Calculations on a S-for-O substitution next to N at an interstitial site in monoclinic hafnium(IV) oxide (charge -3, on the O site with 3 Hf at 2.04 to 2.14 Å, atom: S with 3 Hf at 2.32 to 2.51 Å and 6 O at 2.66 to 2.95 Å, part of the defect) with r2SCAN meta-GGA yield a QTAIM atomic charge of S in the ground state of -1.11 e. Calculations on an S atom (in a molecule with no bond to the surface; bonded to H and C; accepting an H bond from O) of intact adsorbed HexSH on (101) face of alpha-cristobalite SiO2 carrying 4.9 hydroxyls per square nanometre as single silanols (adsorbed at an areal density of 0.61/nm²) with r²SCAN on r²SCAN+rVV10 geometries yield an atoms-in-molecules (AIM) charge on S in the ground state of -0.07 e, a net Bader charge of the core-ionized sulfur atom, core-hole charge included of -0.04 e and an extra electrons in the adsorbate's Bader volumes with the core hole relative to the ground state (overestimate of charge transfer) of 0.10.